H3PO3 (Pna21) | r²SCAN+rVV10 | shortest H–O bond length: 1.01 Å | shortest H–P bond length: 1.39 Å | shortest P–O bond length: 1.50 Å
Ti2Pt2InSb (I-42d, tetragonal) | DFT-r2SCAN | shortest Pt–Sb bond length: 2.66 Å | shortest Ti–Pt bond length: 2.67 Å | shortest Pt–In bond length: 2.70 Å
Li2CrV(PO4)2(OH)2 (P-1, triclinic) | r²SCAN+U | shortest H–O bond length: 0.98 Å | shortest P–O bond length: 1.53 Å | shortest Cr–O bond length: 1.98 Å | shortest Li–O bond length: 1.98 Å | shortest V–O bond length: 1.99 Å
KPH2Cl8 (P-1) | r²SCAN+rVV10 | shortest H–Cl bond length: 1.30 Å | shortest P–Cl bond length: 2.14 Å | shortest K–Cl bond length: 3.34 Å
C9H5NO3 (Pbcn, orthorhombic) | r²SCAN+rVV10 | shortest C–H bond length: 1.08 Å | shortest C–O bond length: 1.20 Å | shortest C–N bond length: 1.36 Å
La3MgIr2 (Ibam) | DFT-r2SCAN | shortest Mg–Ir bond length: 2.67 Å | shortest La–Ir bond length: 2.90 Å
CuCrSbO6 (P42nm, tetragonal) | r²SCAN+U | shortest Cr–O bond length: 1.89 Å | shortest Cu–O bond length: 1.96 Å | shortest Sb–O bond length: 1.97 Å
Sc4GeSiC2 (P-6m2, hexagonal) | DFT-r2SCAN | shortest Sc–C bond length: 2.27 Å | shortest Sc–Si bond length: 2.94 Å | shortest Sc–Ge bond length: 2.97 Å
Rb2SrThSe4 (P2/m, monoclinic) | r²SCAN+rVV10 | shortest Th–Se bond length: 2.89 Å | shortest Sr–Se bond length: 3.09 Å | shortest Rb–Se bond length: 3.37 Å
ZrPdAl2 (P4/mmm, tetragonal) | DFT-r2SCAN | shortest Pd–Al bond length: 2.63 Å | shortest Zr–Al bond length: 2.98 Å
Y2CoB10 (Pbam, orthorhombic) | DFT-r2SCAN | distance between nearest boron atoms: 1.65 Å | shortest Co–B bond length: 2.06 Å | shortest Y–B bond length: 2.82 Å
Ba2MnSnO6 (Fm-3m, cubic) | r²SCAN+U | shortest Mn–O bond length: 1.94 Å | shortest Sn–O bond length: 2.07 Å | shortest Ba–O bond length: 2.84 Å